Computed values

Crystal; Case; Theory; Work function [eV]
intermetallic BaPb3; (0001) thin film, approx. thickness 14 Å, In instead of the outermost Pb; HISS; 3.18